First-principles data

crystal, space group, case, functional, remark, result
Sr8Co3Ru, Pm-3m, on the lattice of Sr8RuIr3, MACE-MPA-0 (machine-learned potential), -, lowest optical phonon at the zone centre (negative if imaginary) -33.62 cm⁻¹
VFe, P21/m, -, r2SCAN, not the ground state; doubtful, density 7.175 g/cm³; mean distance to the nearest neighbour 2.482 Å; lattice constant a 2.534 Å; lattice constant b 4.137 Å; lattice constant c 4.783 Å; β of the conventional cell 99.72 °
orthorhombic Nb3Pd, Cmmm, -, HSE12, -, theoretical band gap 0.00 eV
orthorhombic TiWRhAl3, Amm2, -, PBEsol, -, energy of formation -0.43 eV per atom
tetragonal BeGeN2, I-42d, -, PBEsol, -, static permittivity 9.5
tetragonal Pd5GaP, P4/mmm, -, PBEsol, -, density of states within about 0.2 eV of the Fermi level 0.116 states/eV per atom
tetragonal CuIn2, P4/mmm, -, r2SCAN, -, lowest optical phonon at the zone centre (negative if imaginary) 67.61 cm⁻¹
monoclinic Na2TiCrTe4, P2/m, -, HSE06, -, largest spin moment on one atom 3.479 μB
orthorhombic HfGaAl, Imma, -, r²SCAN+SOC, -, volume 16.7 Å³ per atom
orthorhombic MgAl2Se4, Cccm, -, BLYP, doubtful, hole mass (harmonic mean over directions) 0.944 m_e
hexagonal Ti4AuSiC2, P-6m2, -, HSE06, -, energy of formation -0.84 eV per atom
FrAgCu2Se2, C2/m, -, r²SCAN+D3(BJ)-ATM, -, static permittivity 6.5
orthorhombic TiPtSi, Pnma, -, HSEsol, -, theoretical band gap 0.00 eV
hexagonal Au3InSb, P-6m2, -, HSE06, -, energy of formation 0.04 eV per atom
tetragonal BaMg2Cu2, I4/mmm, +1.5% axial strain along [001] at fixed cross-section, r²SCAN+SOC, -, "density of states within about 0.2 eV of the Fermi level 0.535 states/eV per atom; energy relative to the unstrained cell 0.931 meV/atom; uniaxial stress, positive in tension 0.871 GPa"
CuGeBi, F-43m, -, M06-SX, -, theoretical band gap 0.00 eV
tetragonal W2TiB2, P4/mbm, -, SevenNet-0 (machine-learned potential), -, lowest optical phonon at the zone centre (negative if imaginary) 100.3 cm⁻¹
monoclinic Sn2OBr2, C2/m, -, r²SCAN+rVV10, -, lowest optical phonon at the zone centre (negative if imaginary) 38.45 cm⁻¹
rhombohedral FeCr2SnO6, R3, -, MACE-MPA-0 (machine-learned potential), without LO-TO splitting, top optical phonon 649 cm⁻¹
orthorhombic TaNbPt3, Cmcm, -, HSE06, -, lowest optical phonon at the zone centre (negative if imaginary) 69.07 cm⁻¹
cubic Ta2WRu, F-43m, -, PBEsol, -, density of states within about 0.2 eV of the Fermi level 0.657 states/eV per atom; mean Fermi velocity 3.464 10⁵ m/s; shear modulus (Hill average) 114.0 GPa; Young's modulus (Hill average) 299.8 GPa; elastic constant C11 444.3 GPa; elastic constant C12 181.5 GPa
Cd2Al2Se5, P-3m1, -, LDA, -, bulk modulus 42 GPa
orthorhombic BeCd4Se3Te2, Imm2, -, HSE06, -, theoretical band gap 1.40 eV
orthorhombic GaAlAsSb, Pmc21, -, HSE06, -, energy of formation -0.37 eV per atom
orthorhombic Zr3PdPt2Zn3In3, Imm2, 20 GPa, r2SCAN, -, lattice constant a 4.483 Å; lattice constant b 13.45 Å; lattice constant c 6.348 Å; density 11.38 g/cm³; mean distance to the nearest neighbour 2.730 Å; shortest distance from Zn to its first shell of neighbours 2.715 Å
rhombohedral CdZnSe2, R3m, under biaxial strain of -1% in the (0001) plane, r2SCAN, -, strain normal to the (0001) plane 0.744 %
ZrCoAl5, P4/mmm, -, PBEsol, without LO-TO splitting, top optical phonon 390 cm⁻¹
ZrIr7, Fm-3m, -, MACE-MPA-0 (machine-learned potential), -, longitudinal speed of sound in a polycrystal 5.411 km/s; transverse speed of sound in a polycrystal 3.046 km/s; elastic Debye temperature 408.2 K
monoclinic SrTaP2O8, C2/m, under biaxial strain of +2% in the (001) plane, r2SCAN, -, lowest optical phonon at the zone centre (negative if imaginary) 45.58 cm⁻¹
tetragonal La2GaSi2, P4/mbm, -, PET-OMat-S (machine-learned potential), -, energy of formation -0.65 eV per atom
triclinic Mg3Zn3S2Se2Te2, P1, -, LDA, -, volume 24.5 Å³ per atom
tetragonal Fe7Ga, I4/mmm, -, OFR2, -, density of states within about 0.2 eV of the Fermi level 0.514 states/eV per atom; spin polarisation near the Fermi level -15.03 %; largest spin moment on one atom 2.461 μB